First-principles data

rev-vdW-DF2//r²SCAN+rVV10 gives the removal of one surface atom as InH(g) on clean InP(110) surface after uptake of 4.1 H atoms/nm² (1.47 nm² cell) (remark: not checked against measurements; an upper bound) an energy cost of removal at the easiest site found, with any ligands abstracted from the surface of 3.43 eV.
r²SCAN+rVV10 predicts that a gain peak (mostly the O-H stretch of weakly hydrogen-bonded OH bonded to Si; the 4th highest in wavenumber of 4 such) in the infrared difference spectrum (after less before, reacting groups only, field normal to the surface, 20 cm-1 line width) of the step O-H* + MoOCl4 → O-MoOCl3* + HCl on α-cristobalite SiO2(101) with 4.9 single silanols per nm² (1.6 nm² cell) (remark: such values missed their lab check in r2SCAN+rVV10; the product may have lower forms) has a band position (harmonic approximation) of 3672 cm⁻¹.
optB86b-vdW on r²SCAN geometries predicts that Pt in solid solution in Ti₅Si₃ in P6₃/mcm, hexagonal (rich limits set by the pure elements or spontaneous vacancies, ignoring other compounds) (remark: not checked against measurements; a lower electronic state may exist) has a Ti-rich equilibrium activation enthalpy of interstitial diffusion, with its most stable site as the zero of energy of 2.17 eV and a Si-rich equilibrium activation enthalpy of interstitial diffusion, with its most stable site as the zero of energy of 1.42 eV.
LAK ΔSCF on r²SCAN geometries gives a Zn atom (neighbours O at 1.96, 2.00, 2.06 and 2.22 Å; H at 1.74 Å; nearest metal In at 2.86 Å; 1.74 Å from the defect) at an O vacancy holding one H (charge -1; as H on metal; the missing O was bonded to 2 Ga and 1 Zn; nearest metals Zn at 1.4 Å, Ga at 1.4 Å, Ga at 2.0 Å, Zn at 3.4 Å and Zn at 3.7 Å) in a-InGaZnO₄ cooled at a rate of 3 × 10¹² K/s (remark: not checked against measurements; a learned potential made the glass; it may ionize in a larger cell; metals trap two of the electrons, and in HSE06 such forms are almost never as stable as charge +1; without the cell's charged background, about 0.2 eV higher per unit of positive charge) a Zn 2p binding energy relative to the average for zinc in the defect-free film of -0.43 eV.
hybrid DFT (HSE06) predicts that Nb replacing Si (Nb_Si) in β-Si₃N₄ (net spin 1 μB at charge -2 and 0 μB at charge -3) (remark: one charge is never the lowest (negative U)) has a mass-weighted structural difference ΔQ = (Σ mi ΔR_i²)^½ between charge states -2 and -3 of 5.72 amu^½ Å and a maximum atomic displacement between charge states -2 and -3 of 0.76 Å.
LAK + defect scattering theory predicts that Ti on Al's site in CuAl in C2/m (the 4i Al site whose nearest neighbor is Cu at 2.43 Å, cell with β = 125°) (remark: not checked against measurements) has a direction-averaged residual resistivity per atomic percent in the dilute limit of 24.3 μΩ cm per at.%.
optB88-vdW//r²SCAN+rVV10 predicts that the reaction HfCp(NMe2)3 → C11H22HfN3* + H* (by C-H scission; HfCp(NMe2)3 = (cyclopentadienyl)tris(dimethylamido)hafnium) at a full inhibitor layer of 3-hexyne (bound by hexyne → C6H9* + ½ H2; 3.4 per nm²) on bare W(110) (1.48 nm² cell) (remark: not checked against measurements; a product has no bond to the surface, and might desorb) has a reaction energy with the products still adsorbed, referenced to the separated reactants of 0.22 eV.
ωB97M-V/SMD//B3LYP-D4 predicts that the first transition state in the aqueous cleavage of the Si-O bond of C8H24O4Si4 (SMILES C[Si]1(C)O[Si](C)(C)O[Si:1](C)(C)[O:2][Si](C)(C)O1, between its mapped atoms) by acid hydrolysis with H3O⁺ (3 further explicit waters, etchant at 1 mol/L, associative path; at this point: Si-O forms and H transfer) (remark: a structure keeps a stray imaginary mode) has a Wiberg bond index (WBI) for the Si-O bond to the departing group of 0.45, an intrinsic atomic orbital partial charge on the central silicon atom of 1.65 e, a partial charge on the leaving oxygen from intrinsic atomic orbital analysis of -0.83 e and a Si-O Wiberg bond order (forming bond) of 0.20.
r²SCAN+rVV10//rev-vdW-DF2 gives the reaction Ru(dmbd)(CO)3* + O* → Ru(CH3C(CH)C(CH2)CH3)(CO)3* + OH* on Ru(0001) precovered with 7.5 O per nm² (1.59 nm² cell, dmbd: 2,3-dimethylbutadiene) (remark: the same calculation in rev-vdW-DF2 missed its lab check on clean surfaces' barriers; the clean surface's cell may differ in width) a transition-state energy relative to that on the clean surface, both referenced to the gas phase of 1.56 eV.
r²SCAN+rVV10 gives Zr dopant on the Hf site at the 180° (100) domain wall in orthorhombic Pca2_1 HfO₂ (with the tetragonal pattern kept and the polar layers in register, charge 0, defect at (0.5, 0, 0.5) of the non-polar parent's cell, one defect per 51 Å² of wall) a distance from Zr to its nearest bonded neighbour at the lowest-energy domain-wall site of 2.03 Å, a q_Bader(Zr) at the most stable domain-wall site of 2.69 e, a minimum Zr bond length in the lower-energy domain of 2.03 Å and a Zr Bader charge in the more stable domain of 2.69 e.
r²SCAN with half a core hole gives an O atom (neighbours In at 2.06 Å (which has 5 O), In at 2.07 Å (6 O), In at 2.12 Å (6 O)) in amorphous In2O3 (defect-free, quenched sample 4, 1 eV broadening, energy scale calibrated to ZnO's measured peak) (remark: not checked against measurements; a learned potential made the glass) an O K-edge σ_abs at peak 1 of 2 of 1.01 Mb and an O K-edge XAS intensity at the top of peak 2 of 2 (as a cross section) of 1.05 Mb.
RPBE on r²SCAN+rVV10 geometries gives one Au atom on free-standing monolayer 1T-HfS2 with two S vacancies, one in each face and as close as they can be (remark: not checked against measurements; leaving the opening costs more) a penetration barrier through the sheet from the landing site of 1.63 eV.